Computed values

[PBEsol on r²SCAN geometries] amorphous Ni50Zr50 with one Zr atom replaced by Pt, mean over sites (remark: the same calculation in r2SCAN missed its lab check; a learned potential made the glass; only 1 site gave a value; sites were chosen for an easy hop of the host's atom): Q − Q_self for the vacancy hop, with Zr as the self-diffusing atom (barrier difference less binding) = 0.75 eV